Calculated properties

With optB88-vdW//rev-vdW-DF2, we obtain for the reaction Ru(EtCp)(dmpd)* → Ru(EtCp)* + dmpd* on Ru(0001) precovered with 7.5 CO per nm² (1.59 nm² cell, dmpd: 2,4-dimethylpentadienyl) (remark: the same calculation in rev-vdW-DF2 missed its lab check on clean surfaces' barriers; the barrier may be too high, as the path starts above the reactants' lowest state; any barrier to entering the layer is left out; DFT didn't follow the whole path) an apparent activation barrier, referenced to the gas-phase reactant of 0.12 eV. With RPBE//rev-vdW-DF2, we obtain for the elementary step IrH(CO)$_4$* → Ir(CO)$_4$* + H* on CO-covered Ir(111) with 5.8 preadsorbed CO per nm² (in-plane cell area 1.03 nm²) (remark: the layer rearranges into a higher form than its reference, and a lower one may exist; only an estimate, as no saddle converged) an apparent activation barrier, referenced to the gas-phase reactant of 0.29 eV. Calculations on the reaction MoOF4* → MoOF3* + F* on Mo(110) precovered with 7.1 CH3 per nm² (1.12 nm² cell) with RPBE//rev-vdW-DF2 (remark: the barrier may be too high, as the path starts above the reactants' lowest state; the layer rearranges into a higher form than its reference, and a lower one may exist; any barrier to entering the layer is left out) yield an apparent activation barrier, referenced to the gas-phase reactant of 1.04 eV.